Calculated properties

When In in place of Si at the interface of CoSi(001) on Si(001) (0.67×10¹⁴ per cm²) is calculated with r²SCAN (remark: an idealized interface; this method failed its lab check), the electron barrier change due to interface doping, Φ_Bn(doped) − Φ_Bn(clean) is 0.10 eV.

We ran r²SCAN with HSE06 band edges on the YIr2/Ge (100) interface (remark: this method failed its lab check) and found that its n-SBH is 0.30 eV and its p-SBH is 0.35 eV.

We ran r²SCAN+rVV10 on a Ni (111)/LaPO4 (010) stack and found that its vertical distance across the interface is 1.71 Å.

When Pt in place of Ti at the interface of Ti5Si3(0001) on Si(111) (0.49×10¹⁴ per cm²) is calculated with r²SCAN (remark: another sort of site lies lower; the contact is strongly strained; an idealized interface; this method failed its lab check), the E_seg (relative to bulk Ti5Si3) is -0.92 eV.

We ran HSE06 with spin–orbit coupling on Hg0.0625Mg0.9375S0.125Se0.875/InP on a (110) InP substrate (remark: this method failed a lab check: barrier for electrons) and found that its conduction-band offset (InP minus Hg0.0625Mg0.9375S0.125Se0.875) is -0.616 eV.

We ran r²SCAN on the amorphous-SiO2/mostly crystalline HfO2 interface with an oxide layer of Lu and Nb in a 50:50 ratio (remark: a learned potential made the glass) and found that its V_t shift is 0.104 V, its increase in total thickness (Δd) is 2.898 Å and its per-cation energy referenced to the corresponding crystalline oxide is 0.075 eV.

When crystalline Be on top of a-ZrO2, interfacial oxygen 2 nm⁻² is calculated with r²SCAN (remark: a learned potential made the glass), the Φ_m,vac (separated metal slab) is 4.237 eV and the unrelaxed W_sep is 2.683 J/m^2.

When MoSSe monolayer (Se side down) on an Au (100) electrode is calculated with r²SCAN+rVV10 with HSE06 band edges (remark: this method failed a lab check: a barrier's change between two contacts, against spectra), the n-SBH is 0.947 eV and the p-SBH is 1.00 eV.

We ran r²SCAN+rVV10 on Pbam Ti9Se2(010) on Fm-3m GeTe(100) and found that its shortest interatomic distance across the interface is 2.55 Å and its interface dipole potential is -0.23 eV.

When the YF3 (010) [Pnma]/Mo2N (001) [I41/amd] interface is calculated with r²SCAN+rVV10 (remark: this method missed its lab check), the bulk static dielectric constant of the film material along the film normal is 8.93 and the high-frequency relative permittivity ε_∞ of the film's bulk crystal along the interface normal is 2.59.

We ran r²SCAN+rVV10 on the NdPt2 (110) [Fd-3m]/ZnSnO3 (11-20) [R3c] interface (remark: this method failed a lab check: work of separation) and found that its work of interfacial separation is 2.79 J/m^2.

When a film of InSb (111)A [F-43m] on Sr2NI (10-14) [R-3m] is calculated with r²SCAN+rVV10 with HSE06 band edges, the valence-band offset (InSb minus Sr2NI) is 1.39 eV and the conduction-band offset (InSb minus Sr2NI) is -1.32 eV.

When the Mg/BeTe (001) interface is calculated with r²SCAN, the interfacial energy is -0.51 J/m^2.

When a Ta (110)/MgTiO3 (10−14) stack is calculated with r²SCAN+rVV10 with HSE06 band edges, the n-SBH is 0.82 eV.

When the Y3Si5/InAs (110) interface is calculated with r²SCAN with HSE06 band edges (remark: this method failed a lab check: a barrier's change between two contacts on one III–V crystal; this method failed a lab check: a barrier's change between two nitrides or other such compounds on Si or Ge), the n-SBH is -0.67 eV and the p-SBH is 0.91 eV.

When W3Ir on top of a-ZrO2 is calculated with r²SCAN (remark: a learned potential made the glass; this method failed a lab check: effective work function on HfO₂), the EWF is 4.099 eV.

We ran r²SCAN on the PtIn2/O-terminated diamond (100) interface and found that its interfacial energy is -1.23 J/m^2.

We ran r²SCAN with HSE06 band edges on the RhSb/Si (111) interface (remark: this method failed its lab check) and found that its n-SBH is 0.34 eV and its p-SBH is 0.78 eV.

When a Cu (001)/diamond-type C (111) stack is calculated with r²SCAN+rVV10 with HSE06 band edges, the n-SBH is 3.77 eV.

We ran r²SCAN+rVV10 on the SrMg2Bi2 (10-11) [P-3m1]/BaTe2 (100) [I4/mcm] interface and found that its work of interfacial separation is 0.53 J/m^2, its shortest interatomic distance across the interface is 2.77 Å and its interface dipole potential is -0.68 eV.

We ran r²SCAN on the Lu/CdS (10-10) interface and found that its interfacial energy is -3.61 J/m^2.

When the GaN–a-Al0.9Sn0.1O0.94N0.4 interface is calculated with r²SCAN with hybrid band edges (remark: a learned potential made the glass), the valence band offset (hole barrier) is 0.566 eV.

We ran a dielectric-dependent hybrid with spin–orbit coupling on LaAl0.25Sc0.75O3/BiScO3 on BiScO3(001) and found that its valence-band offset (LaAl0.25Sc0.75O3 minus BiScO3) is -0.862 eV, its calculated band gap of LaAl0.25Sc0.75O3 is 6.250 eV and its calculated band gap of BiScO3 is 3.488 eV.

When the Ta3AlC2 (0001) [P63/mmc]/La2SiO5 (010) [P21/c] interface is calculated with r²SCAN+rVV10 (remark: this method failed a lab check: work of separation), the work of interfacial separation is 1.30 J/m^2.